{"formula": "diffusion of the substitutional Ni–V_Ru complex along the [1-10]-axis Σ3 (111) symmetric tilt grain boundary of RuAl (CsCl type)", "xc": "RPBE", "remark": "not checked against measurements", "defect segregation energy with respect to bulk RuAl (negative = bound) [eV]": -0.76}
{"formula": "a-Ga-Zn-O (cation ratio Ga:Zn = 1:5)", "case": "Zn atom (bonded to 4 O at 1.91 to 2.16 Å) (the lower in coupling of 2 such), defect-free, melt-quenched sample 6", "xc": "HSE06 on r2SCAN geometries", "remark": "such values missed their lab check; a learned potential made the glass", "C_Q(⁶⁷Zn) [MHz]": -34.6}
{"formula": "amorphous In-Ga-Zn-O (In:Ga:Zn = 4:1:1)", "case": "O atom (bonded to 1 In, 1 Ga and 1 Zn; 3.32 Å from the defect) at an O vacancy holding one H (charge +1; as H on metal; the missing O was bonded to 2 In and 1 Ga; nearest metals Ga at 1.7 Å, In at 2.4 Å, In at 2.6 Å, In at 3.3 Å and In at 3.6 Å)", "xc": "r2SCAN meta-GGA", "remark": "not checked against measurements; a learned potential made the glass; without the cell's charged background, about 0.2 eV higher per unit of positive charge; with the core hole its sign may differ", "ΔEB(O 1s, initial state) with respect to the pristine-film O average [eV]": -0.13, "O 1s binding energy shift in the initial-state approximation, relative to the same atom without the defect [eV]": 0.22}
{"formula": "amorphous In-Ga-Zn-O (In:Ga:Zn = 3:2:1)", "case": "In atom (with a share of the trapped electrons; neighbours O at 2.16, 2.22, 2.22 and 2.29 Å; nearest metal Zn at 3.01 Å; 1.89 Å from the defect) at an O vacancy (charge 0; the missing O was bonded to 3 In and 1 Zn; nearest metals In at 1.9 Å, Zn at 1.9 Å, In at 2.1 Å, In at 3.2 Å and Zn at 3.5 Å)", "xc": "r2SCAN meta-GGA", "remark": "not checked against measurements; a learned potential made the glass; it may ionize in a larger cell; with the core hole its sign may differ", "ΔEB(In 1s, initial state) with respect to the pristine-film In average [eV]": 0.20, "In 1s binding energy shift in the initial-state approximation, relative to the same atom without the defect [eV]": 0.06}